DFT results

C$_{24}$H$_{24}$CuN$_6$O$_8$S$_2$ (P$\bar{1}$) by r2SCAN+rVV10 → electrons per atom (filled shells, C 2p) 2.8, band centre from the valence band top (filled shells, C 2p) -5.14 eV, electrons per atom (filled shells, O 2p) 4.9, band centre from the valence band top (filled shells, O 2p) -4.39 eV, electrons per atom (filled shells, S 3p) 1.4, band centre from the valence band top (filled shells, S 3p) -7.31 eV
LuPdIn (P$\bar{6}$2m) by r²SCAN → electrons per atom (filled shells, Lu 5d) 2.0, band centre from the Fermi level (filled shells, Lu 5d) -2.52 eV, electrons per atom (filled shells, Lu 4f) 14, band centre from the Fermi level (filled shells, Lu 4f) -5.16 eV, electrons per atom (filled shells, Pd 4d) 9.3, band centre from the Fermi level (filled shells, Pd 4d) -3.42 eV
BaV(PO$_4$)$_2$ (P$\bar{1}$) by r2SCAN+U → electrons per atom (filled shells, O 2p) 5.0, band centre from the valence band top (filled shells, O 2p) -3.70 eV
Pd2InGe (P21/m) by r²SCAN → electrons per atom (filled shells, Ge 4s) 1.5, band centre from the Fermi level (filled shells, Ge 4s) -8.82 eV, electrons per atom (filled shells, Ge 4p) 2.6, band centre from the Fermi level (filled shells, Ge 4p) -3.77 eV
La$_6$Ir$_2$TeSe$_3$ (C2/m) by r2SCAN+rVV10 → electrons per atom (filled shells, Te 5s) 1.5, band centre from the Fermi level (filled shells, Te 5s) -11.94 eV, electrons per atom (filled shells, Te 5p) 4.4, band centre from the Fermi level (filled shells, Te 5p) -3.67 eV, electrons per atom (filled shells, Se 4p) 4.6, band centre from the Fermi level (filled shells, Se 4p) -3.77 eV
SrS$_2$ (I4/mcm) by r²SCAN → electrons per atom (filled shells, S 3p) 4.8, band centre from the valence band top (filled shells, S 3p) -3.22 eV
Er$_3$Pd$_7$P$_4$ (C2/m) by r²SCAN → electrons per atom (filled shells, Er 5d) 2.1, band centre from the Fermi level (filled shells, Er 5d) -3.23 eV, electrons per atom (filled shells, Pd 4d) 9.2, band centre from the Fermi level (filled shells, Pd 4d) -3.56 eV, electrons per atom (filled shells, P 3p) 3.8, band centre from the Fermi level (filled shells, P 3p) -4.26 eV
GdEr$_4$Al$_{15}$ (R$\bar{3}$m) by r²SCAN → electrons per atom (filled shells, Al 3p) 2.0, band centre from the Fermi level (filled shells, Al 3p) -3.30 eV
PdPt$_2$Ga$_2$ (R$\bar{3}$m) by r²SCAN → electrons per atom (filled shells, Ga 4p) 2.1, band centre from the Fermi level (filled shells, Ga 4p) -4.63 eV
PbBiO(AsO$_4$) (C2/m) by r²SCAN → electrons per atom (filled shells, Bi 6p) 1.3, band centre from the valence band top (filled shells, Bi 6p) -3.71 eV, electrons per atom (filled shells, As 4s) 0.5, band centre from the valence band top (filled shells, As 4s) -8.48 eV, electrons per atom (filled shells, As 4p) 1.2, band centre from the valence band top (filled shells, As 4p) -4.85 eV
BaY$_2$O$_2$ (I4/mmm) by r2SCAN+rVV10 → electrons per atom (filled shells, Ba 5p) 6.0, band centre from the Fermi level (filled shells, Ba 5p) -14.40 eV, electrons per atom (filled shells, Y 4d) 1.3, band centre from the Fermi level (filled shells, Y 4d) -4.55 eV, electrons per atom (filled shells, O 2p) 4.9, band centre from the Fermi level (filled shells, O 2p) -5.88 eV
LaPtAuIn (F$\bar{4}$3m) by r²SCAN → electrons per atom (filled shells, La 5d) 2.3, band centre from the Fermi level (filled shells, La 5d) -3.10 eV, electrons per atom (filled shells, La 4f) 0.2, band centre from the Fermi level (filled shells, La 4f) -2.41 eV, electrons per atom (filled shells, Pt 5d) 9.0, band centre from the Fermi level (filled shells, Pt 5d) -2.75 eV
C$_{11}$H$_{11}$N$_3$O$_7$ (P$\bar{1}$) by r2SCAN+rVV10 → electrons per atom (filled shells, C 2p) 2.4, band centre from the valence band top (filled shells, C 2p) -5.27 eV, electrons per atom (filled shells, H 1s) 0.6, band centre from the valence band top (filled shells, H 1s) -6.30 eV, electrons per atom (filled shells, O 2p) 4.6, band centre from the valence band top (filled shells, O 2p) -3.72 eV
Cs2Mn(CO3)2 (R-3m) by r2SCAN+U → electrons per atom (filled shells, Cs 5p) 5.9, band centre from the valence band top (filled shells, Cs 5p) -7.10 eV, electrons per atom (filled shells, Mn 3d) 5.2, band centre from the valence band top (filled shells, Mn 3d) -1.92 eV, electrons per atom (filled shells, C 2p) 1.4, band centre from the valence band top (filled shells, C 2p) -6.17 eV
CaPuO$_2$I (P2$_1$/m) by r2SCAN+U → electrons per atom (filled shells, Pu 6d) 1.4, band centre from the valence band top (filled shells, Pu 6d) -4.16 eV, electrons per atom (filled shells, Pu 5f) 5.2, band centre from the valence band top (filled shells, Pu 5f) -0.76 eV, electrons per atom (filled shells, O 2p) 5.0, band centre from the valence band top (filled shells, O 2p) -3.63 eV
LiY$_2$Os (Fm$\bar{3}$m) by r²SCAN → electrons per atom (filled shells, Y 4d) 2.2, band centre from the Fermi level (filled shells, Y 4d) -1.73 eV, electrons per atom (filled shells, Os 5d) 7.3, band centre from the Fermi level (filled shells, Os 5d) -1.71 eV
CsAuSnS$_3$ (C2/m) by r2SCAN+rVV10 → electrons per atom (filled shells, Sn 5p) 2.0, electrons per atom (filled shells, S 3p) 4.7, band centre from the valence band top (filled shells, S 3p) -2.28 eV
IrAl$_3$ (P4$_2$/mnm) by r²SCAN → electrons per atom (filled shells, Ir 5d) 8.2, band centre from the Fermi level (filled shells, Ir 5d) -4.29 eV, electrons per atom (filled shells, Al 3p) 2.0, band centre from the Fermi level (filled shells, Al 3p) -4.35 eV
C$_3$HClS$_3$ (P2$_1$/c) by r2SCAN+rVV10 → electrons per atom (filled shells, C 2p) 3.0, electrons per atom (filled shells, H 1s) 0.6, band centre from the valence band top (filled shells, H 1s) -7.24 eV, electrons per atom (filled shells, S 3p) 4.0, band centre from the valence band top (filled shells, S 3p) -3.32 eV, electrons per atom (filled shells, Cl 3p) 5.0
La5ZnAl4 (P4/mmm) by r²SCAN → electrons per atom (filled shells, Al 3p) 1.9, band centre from the Fermi level (filled shells, Al 3p) -1.40 eV
MgAuZnGa (R3m) by r²SCAN → electrons per atom (filled shells, Au 5d) 9.7, band centre from the Fermi level (filled shells, Au 5d) -5.53 eV, electrons per atom (filled shells, Zn 3d) 10, band centre from the Fermi level (filled shells, Zn 3d) -7.59 eV, electrons per atom (filled shells, Ga 4s) 1.5, band centre from the Fermi level (filled shells, Ga 4s) -6.85 eV
Sr$_9$Tl$_4$H (I4/m) by r²SCAN → electrons per atom (filled shells, Tl 6s) 1.7, band centre from the Fermi level (filled shells, Tl 6s) -6.30 eV, electrons per atom (filled shells, Tl 6p) 3.5, band centre from the Fermi level (filled shells, Tl 6p) -0.82 eV, electrons per atom (filled shells, H 1s) 1.7, band centre from the Fermi level (filled shells, H 1s) -4.51 eV
La2CoGaSb (P4/mmm) by r2SCAN+rVV10 → electrons per atom (filled shells, Sb 5p) 3.7, band centre from the Fermi level (filled shells, Sb 5p) -2.19 eV
C14H15NO (Pc) by r2SCAN+rVV10 → electrons per atom (filled shells, C 2p) 2.9, band centre from the valence band top (filled shells, C 2p) -4.82 eV, electrons per atom (filled shells, H 1s) 0.7, band centre from the valence band top (filled shells, H 1s) -5.94 eV, electrons per atom (filled shells, O 2p) 4.7, band centre from the valence band top (filled shells, O 2p) -5.20 eV